DFT results

| formula | symmetry | case | method | remark | surface formation energy [J/m2] |
|---|---|---|---|---|---|
| rock-salt CaTe | Fm-3m | (100) surface | r2SCAN+rVV10 | - | 0.46 |
| PaSc3Ir3PtSb3Te | R3m | (11-23) surface | r2SCAN | - | 1.30 |
| Mn3CrTiZr(11-20) surface | P63mc | - | r2SCAN | - | 1.94 |
| Sc2MgON2(11-2) surface | P21/m | - | r2SCAN | - | 1.23 |
| CuN3 (copper(I) azide) | I41/amd | (110) facet | r2SCAN+rVV10 | - | 0.21 |
| Cs3Cd2VS6 | C2/c | (131) surface | r2SCAN+rVV10 | - | 0.26 |
| Ta3BN(001) surface | Cmcm | - | r2SCAN | - | 2.86 |
| SnIr5VScB2(001) surface | Pmc21 | - | r2SCAN | - | 2.15 |
| Ag2HgZnBr4 | I-42m | (211) surface | r2SCAN | perhaps lowered by a distortion | 0.05 |
| Fe8Al | R-3 | (10-10) surface | r2SCAN | - | 2.42 |
| ZrFe4Si2 | Pnnm | (121) surface | r2SCAN | - | 2.17 |
| Fe7Ge(001) surface | I4/mmm | - | r2SCAN | - | 1.95 |